Formula & Space group & Functional & Result \\
\hline
O4SeSiY2 & Pbcm & HSE06 & calculated smallest direct gap 3.65 eV; calculated energy gap including spin-orbit interaction 3.59 eV \\
Al2CoNi & P4/mmm & r2SCAN & bulk modulus K 178 GPa \\
B2Ca3Ni6Ru & R-3m & r2SCAN & Ru quadrupolar coupling constant CQ (absolute value) 157 MHz; Ru NQR frequency ν_NQR (highest line) 47.1 MHz; EFG tensor eigenvalue Vzz for B -0.43 ×10²¹ V/m²; B-site field-gradient asymmetry parameter 0.00; B quadrupolar coupling constant CQ (absolute value) 0.423 MHz; B NQR frequency ν_NQR (highest line) 0.211 MHz \\
N6Pa3Si & Cmc21 & r2SCAN & m*_DOS (electrons) 5.7 m_0; conduction band effective density of states Nc at 300 K 3.4e+20 per cm³; spacing of the two lowest conduction bands in the spin channel of the CBM 0.00 eV; separation between the spin-up and spin-down conduction band minima 0.10 eV; mh* 5.3 m_0; mh* (DOS) 4.8 m_0 \\